At the DFT-r2SCAN level, KRbSr2Cl6 (Cmmm) (remark: doubtful: the cell and its end members may not have kept one structure) shows a ΔH<sub>mix</sub> relative to RbSrCl<sub>3</sub> (P4/mbm) and KSrCl<sub>3</sub> (P4/mbm) of 0.576 meV atom⁻¹.